Computed values

AcZnAsO(101) surface (P4/nmm), 7.6 Å film
functional: PBEsol
surface formation energy: 0.82 J m-2

Pd₂CuIn(112̄0) surface (P3m1), 4.4 Å film
functional: HSE06
WF: 4.30 eV

Cd₄Zn₂STe₅ (P1)
functional: HSE06
calculated largest spacing between adjacent energy levels near the Fermi level: 1.468 eV
calculated electronic gap between occupied and empty levels: 1.468 eV

Mg₂SnGeN₄ (Pmn2₁), Au_Mg center, 1 in 8
functional: mTASK
total magnetic moment per cell: 1 Bohr magnetons
maximum site-projected spin moment: 0.308 Bohr magnetons

Li₂InAlSe₄ (I4̄2m), Ti_In center, 1 in 4
functional: PBEsol
total magnetic moment per cell: 0.995 Bohr magnetons
maximum site-projected spin moment: 0.789 Bohr magnetons

CaPd3Au2 (P6/mmm), Pt substituting for Pd, 16.7% Pt
functional: r2SCAN
cell length a: 5.393 Å
c-axis length: 4.515 Å
⟨dNN⟩ (dopant site, 8-fold coordination): 2.722 Å
volumetric strain based on volume per atom: 0.076 %

Ru₂NiAgAl₆ (C2), Hg_Al center (site 4 of 6), 1 in 18
functional: r²SCAN+SOC
average DOS within approximately ±0.4 eV of the Fermi level: 0.229 states/eV per atom

Ba2MgPd4Sb3 (P-4m2), neutral B interstitial, 30-atom cell, from the pure elements
functional: r2SCAN
defect formation enthalpy ΔHf: 2.35 eV

Ca₂AlGeAs (P1̄), neutral V_Al center, 30-atom cell
functional: HSE06
calculated largest spacing between adjacent energy levels near the Fermi level: 0.409 eV
calculated electronic gap between occupied and empty levels: 0.000 eV

Li3CeBi2 (P-3m1)
functional: HSEsol
maximum site-projected spin moment: 0.994 Bohr magnetons

ZnGa₈Al₂ (Cmmm), Pb_Al center, 1 in 6
functional: BEEF-vdW
remark: doubtful: it includes the strain energy of another functional's geometry
substitutional energy: 0.12 eV

Sc₄Pt₂PdAg (R3̄m), neutral Pt_Pd center, 32-atom cell
functional: r2SCAN
average DOS within approximately ±0.4 eV of the Fermi level: 0.637 states/eV per atom